DFT results

Crystal  Symmetry  Method  Mean atomic volume [A^3/atom]
CrFrSe2  R3m  DFT (PBEsol)  25.9